First-principles data

Formula  System  Method  Remark  Quadrupole coupling C_Q of ¹⁷O [MHz]
a-InGaZnO4 model prepared by cooling at 270 K/ps  O atom (bonded to 2 In, 1 Ga and 1 Zn; 3.34 Å from the defect) at an O vacancy (charge +2; the missing O was bonded to 1 In, 2 Ga and 1 Zn; nearest metals Ga at 2.1 Å, In at 2.2 Å, Ga at 2.3 Å, Zn at 2.4 Å and Ga at 3.6 Å)  LAK on r²SCAN geometries  such values missed their lab check; a learned potential made the glass  3.25